Calculated properties

- wurtzite MgTe in P6₃mc: r2SCAN+rVV10 hole mass in the heaviest direction 1.64 mₑ, holes' distance to the next band at their edge 0.00 eV, electrons' least distance to the next band, among the states near their edge 0.35 eV, holes' least distance to the next band, among the states near their edge 0.00 eV
- Sr₂ZnP₂ in Pmmn: DFT-r2SCAN hole mass in the heaviest direction 2.72 mₑ, holes' distance to the next band at their edge 0.45 eV, electrons' least distance to the next band, among the states near their edge 0.00 eV, holes' least distance to the next band, among the states near their edge 0.31 eV, distance from the electrons' edge to the other spin's 0.00 eV, distance from the holes' edge to the other spin's 0.00 eV
- KFeS2 in C2/c: DFT-r2SCAN hole mass in the heaviest direction 6.106 mₑ, holes' distance to the next band at their edge 0.35 eV
- Li₂HfO₃ in C2/m: r2SCAN+rVV10 hole mass in the heaviest direction 4.00 mₑ, holes' distance to the next band at their edge 0.25 eV, electrons' least distance to the next band, among the states near their edge 0.74 eV, holes' least distance to the next band, among the states near their edge 0.04 eV, distance from the electrons' edge to the other spin's 0.00 eV, distance from the holes' edge to the other spin's 0.00 eV